{"formula": "cubic AlP", "case": "antimony substitutional on aluminum (Sb_Al), charge state q = 0", "xc": "DFT-r2SCAN", "displacement of Sb from the lattice site [Å]": 0.00}
{"formula": "amorphous In-Ga-Zn-O (In:Ga:Zn = 2:3:1)", "case": "H atom (neighbours Ga at 1.59 Å (which has 3 O), In at 2.16 Å (5 O); nearest O at 2.45 and 2.60 Å) at interstitial H (charge -1; as H on metal; nearest metals Ga at 1.6 Å, In at 2.2 Å, Ga at 3.0 Å, Zn at 3.0 Å and Ga at 3.3 Å)", "xc": "DFT-r2SCAN", "remark": "such values missed their lab check, which had only other elements; a learned potential made the glass; usually not the lowest form at this charge; includes a lasting rearrangement of the glass", "quadrupole coupling C_Q of ²H [MHz]": 0.081, "field-gradient asymmetry η": 0.08}
{"formula": "Nb2P", "sg": "Pmma, no. 51", "xc": "RPBE//rev-vdW-DF2", "remark": "not checked against measurements", "harmonic enthalpy of formation at 298 K (from solid Nb and black phosphorus) [eV/atom]": -0.843}
{"formula": "anatase TiO2:Y,F (1 Y replacing Ti, 1 F replacing O, 16-formula-unit cell)", "case": "most favorable arrangement found, cell and ions relaxed, space group Pm, axes referred to ideal anatase, a ≤ b", "xc": "DFT-PBEsol", "remark": "not checked against measurements; the cell is polar, so this may be a frozen ferroelectric's response; includes local shifts around the defects", "ionic polarization from formal charges [μC/cm²]": 2.3}
{"formula": "a-SiO2 slab with 4.1 surface OH per nm²", "case": "SiH3Cl adsorbed, in-plane cell area 1.45 nm², pressure of the gas 10 Pa", "xc": "transition-state theory on ωB97M-V//r²SCAN+rVV10", "remark": "not checked against measurements; one patch of a glass that a learned potential made; the slab has a lower form", "log10 of the equilibrium fractional coverage by the intact molecule, ignoring reactions (250 °C)": -6.1}
{"formula": "the gas-phase dissociative electron attachment e⁻ + POCl2 → POCl + Cl⁻", "xc": "PBE0-D3(BJ)//ωB97X-D3(BJ)", "remark": "not checked against measurements", "thermochemical threshold energy at 0 K [eV]": -1.65}
{"formula": "Cu2YSi2", "sg": "I4/mmm, no. 139", "case": "r2SCAN-relaxed structure", "xc": "r²SCAN + Boltzmann transport with a constant relaxation time", "remark": "this method missed its lab check on Hall coefficients for a constant mean free path", "ordinary weak-field Hall coefficient at 295 K (negative if electron-like) (field along a) [×10⁻¹⁰ m³/C]": 1.84, "ordinary weak-field Hall coefficient at 295 K (negative if electron-like) (field along c) [×10⁻¹⁰ m³/C]": 0.899, "ordinary weak-field Hall coefficient at 295 K (negative if electron-like) (averaged over directions) [×10⁻¹⁰ m³/C]": 1.53}
{"formula": "bare tetragonal SrTiO3(001), TiO2-ended", "case": "etch step *TiF2 + HF(g) → *TiF2-F + H (on 1 O) (HF splitting its H-F bond; once the site has reacted with 2 HF), 1.21 nm² cell", "xc": "rev-vdW-DF2//r²SCAN+rVV10", "remark": "not checked against measurements; a barrierless path may exist; a lower path may exist; the reference surface relaxed to a lower form", "activation barrier (from an intermediate) [eV]": 0.37, "transition-state energy (relative to the separated reactants) [eV]": -0.28}